| crystal | space group | system | method | remark | result |
|---|---|---|---|---|---|
| beta-Ga₂O₃ | C2/m | N dopant on an O site, charge 0, spin 1/2, on the O site with 3 Ga at a mean 1.87 Å, about Cs symmetry, nucleus: Ga with 4 O at 1.83 to 1.86 Å, 3.39 Å from the atom with the most spin, mean of 2 alike | DD-PBE0 on HSE06 geometries | - | Voronoi atomic spin population ρ -0.001 electrons |
| polar orthorhombic (Pca21) HfO₂ with Si on 6.25% of the cation sites | - | stress-free, one quasi-random Hf30Si2O64 cell, uniform polarization reversal with oxygen crossing the cation planes, through Pbcm | HSE06 on r²SCAN+rVV10 geometries | not checked against measurements | polarization switching barrier 215.5 meV per formula unit |